{"formula": "α-cristobalite SiO2(101) with 4.9 single silanols per nm²", "case": "band of the bend of OH bonded to Si (mixed with the Si-O stretch of OH bonded to Si; 2 modes per cell) at the reacting site before the step O-SiMe3* + MgCp2 → O-Mg(C5H5)* + Si(C5H5)Me3 (earlier: SiMe3(NMe2) binds at O-H and loses NMe2 as HNMe2), 1.6 nm² cell", "xc": "r²SCAN+rVV10", "remark": "such values missed their lab check in r2SCAN+rVV10", "harmonic wavenumber of the lowest mode in the band [cm^-1]": 889, "harmonic frequency ω of the band's highest-frequency mode [cm^-1]": 902, "harmonic frequency ω seen with the IR field perpendicular to the surface plane [cm^-1]": 902, "harmonic vibrational frequency (E ∥ surface) [cm^-1]": 897}